Calculated properties

- bare W(110) surface, reaction SiH3(NSi2H6) → SiH2(NSi2H6)* + H* at a full inhibitor layer of (dimethylamino)trimethylsilane (bound by SiMe3(NMe2) → SiC5H14N* + ½ H2; 2.0 per nm²), less one molecule per cell,, 1.48 nm² surface unit cell, gas-phase pressure of 10 Pa: transition-state theory on r2SCAN+rVV10 (remark: not checked against measurements; with estimated vibrations) lg(A/s⁻¹) for the forward reaction of the adsorbed reactant, T = 250 °C 13.1, log10(k/s⁻¹) from the adsorbed state at 250 °C 12.5
- F/NH-terminated amorphous Si3N4 (4.3 F nm⁻², 4.3 NH nm⁻²), reaction N-H* + RuO4 → N-RuO3(OH)*, 1.16 nm² surface unit cell, gas-phase pressure of 10 Pa: transition-state theory on r2SCAN+rVV10 (remark: this method missed its lab check on sticking probabilities; a lower path may exist; its edge-sharing tetrahedra may be unusually reactive; one patch of a glass that a learned potential made; the slab has a lower form; with estimated vibrations) lg(A/s⁻¹) for the forward reaction of the adsorbed reactant, T = 250 °C 11.1, log10(k/s⁻¹) from the adsorbed state at 250 °C -6.5